Calculated properties

We ran r2SCAN with semicore states on an O atom (bonded to 3 In at 2.09 to 2.14 Å) in amorphous 2:1:3 indium-gallium-zinc oxide (defect-free, quenched sample 6) (remark: such values missed their lab check; a learned potential made the glass) and found that its quadrupole coupling C_Q of ¹⁷O is 5.20 MHz.